{"formula": "amorphous Al2O3 with 7.2 OH groups/nm²", "case": "surface Al atom (bonded to 5 O, and to O of the adsorbate; 2.0 Å below the adsorbate-free surface's top heavy atom) beside intact adsorbed RuCpEt(CO)2, coverage 0.90 per nm²", "xc": "r2SCAN ΔSCF on r2SCAN+rVV10 geometries", "remark": "its lab check passed, but had no case like this; one small patch, and a learned potential made the glass; the surface is metastable, as it has a lower form; its calibration, in a metal, may not carry over", "Al 2p3/2 core-level binding energy (CLBE, from the surface's pre-adsorption vacuum level, aligned to one measured peak) [eV]": 80.03}